DFT results

| compound | space group | case | measured | method | remark | result |
|---|---|---|---|---|---|---|
| InGaAlSb3 | Cc | - | - | PBE+D3(BJ) | - | directional harmonic mean hole mass ⟨1/mh*⟩⁻¹ 0.061 m_e |
| Ag₂AlGaS₄ | I4̄, #82 | - | - | PBE | - | directional harmonic mean hole mass ⟨1/mh*⟩⁻¹ 0.592 m_e; shear modulus (VRH average) 21.05 GPa; Young's modulus E in the Hill approximation 56.77 GPa; elastic stiffness constant C11 83.06 GPa; elastic stiffness constant C12 53.36 GPa |
| Sn3V2O8 | - | sheet, +1.2% biaxial strain in its plane | - | PBE | - | directional harmonic mean hole mass ⟨1/mh*⟩⁻¹ 1.369 m_e; energy relative to the unstrained structure 0.354 meV/atom; mean in-plane stress (σxx + σyy)/2 (negative in compression) 0.326 N/m |
| Mg6SeSTe4 | C222 | - | - | PBE+D3(BJ) | doubtful | directional harmonic mean hole mass ⟨1/mh*⟩⁻¹ 0.470 m_e |
| ordered AlSe₀.₅S₀.₅ | R3m, #160 | - | - | PBE+D3(BJ) | - | directional harmonic mean hole mass ⟨1/mh*⟩⁻¹ 0.518 m_e; shear modulus (VRH average) 19.77 GPa; Young's modulus E in the Hill approximation 49.25 GPa; elastic stiffness constant C11 103.1 GPa; elastic stiffness constant C12 26.90 GPa |
| PHF₂ | P2₁2₁2₁, #19 | - | - | r²SCAN+D3(BJ) | - | directional harmonic mean hole mass ⟨1/mh*⟩⁻¹ 1.162 m_e |
| K2NiF4-type Sr₂ZrO₄ | - | (001) in-plane biaxial strain of -1.5% | - | GLLB-SC | - | directional harmonic mean hole mass ⟨1/mh*⟩⁻¹ 1.851 m_e |
| zinc-blende GaAs | F-43m | +3% shear strain between [110] and [001] | unstrained GaAs (F-43m): hole mass = 0.45 m_e (300 K) | PBE | - | directional harmonic mean hole mass ⟨1/mh*⟩⁻¹ 0.073 m_e |
| ZnGa₂GeO₆ | I4/m, #87 | - | - | r²SCAN+rVV10 | - | directional harmonic mean hole mass ⟨1/mh*⟩⁻¹ 1.027 m_e |
| ScCu4In3O8 | C2/m | +0.8% biaxial strain in the (001) plane | - | PBE | doubtful | directional harmonic mean hole mass ⟨1/mh*⟩⁻¹ 3.694 m_e |
| hafnium(IV) chloride | P2/c, #13 | - | - | r²SCAN+rVV10 | doubtful | directional harmonic mean hole mass ⟨1/mh*⟩⁻¹ 1.774 m_e |
| wurtzite magnesium telluride | - | uniaxially strained by +3% along [11̄00] | - | r²SCAN+rVV10 | - | directional harmonic mean hole mass ⟨1/mh*⟩⁻¹ 0.498 m_e; energy relative to the unstrained structure 3.431 meV/atom; uniaxial stress (tension positive) 1.127 GPa |